[PBEsol on HSE06 geometries] 4H-SiC slab with SiO₂-covered polar surfaces, Si vacancy (charge +1; spin moment 1 μB; 6.4 Å into the 4H-SiC from the interface at the C face (000-1) of 4H-SiC; nearest its centre are C at 0.5 Å, C at 1.7 Å and C at 1.7 Å) in a stack (remark: atoms' shifts narrowly missed their lab check; one small model of the interface; atoms move off their sites): initial-state Si 2p binding-energy shift caused by the defect, mean over 3 atoms 3.1 Å from the defect's centre, the 3rd highest in value of 3 sorts there = 0.28 eV, defect-induced Si 2p XPS binding energy shift in the initial-state approximation for an atom located 3.1 Å from the center of the defect, ranked 2nd of the 3 types there in descending order of value = 0.88 eV, initial-state Si 2p binding-energy shift caused by the defect (mean over 2 atoms 3.1 Å from the defect's centre, the highest in value of 3 sorts there) = 0.96 eV
[PBEsol on HSE06 geometries] SiO₂ on (110) silicon, Si vacancy (charge -2; 8.6 Å into the Si from the interface; nearest its centre are Si at 1.1 Å, Si at 2.1 Å and Si at 2.1 Å) in a stack (remark: atoms' shifts narrowly missed their lab check; one small model of the interface): defect-induced initial-state Si 2p CLS of a single atom at 1.1 Å from the centre of the defect = 0.37 eV, change in Si 2p binding energy on introducing the defect (initial-state model, 2-atom average for the lower-valued of 2 kinds of site 2.1 Å from the defect centre) = -0.64 eV, initial-state Si 2p core-level shift (CLS) in binding energy due to the defect for a single atom at 2.1 Å from its centre (higher in value of 2 inequivalent sites there) = -0.53 eV, defect-induced initial-state Si 2p binding-energy shift for one atom 3.5 Å from the defect center (3rd highest value among 3 site types at that distance) = -0.76 eV, defect-induced Si 2p XPS binding energy shift in the initial-state approximation for an atom located 3.5 Å from the center of the defect, ranked 2nd of the 3 types there in descending order of value = -0.60 eV, initial-state Si 2p BE shift due to the defect for the atom with the highest of 3 distinct values 3.5 Å from its center = -0.49 eV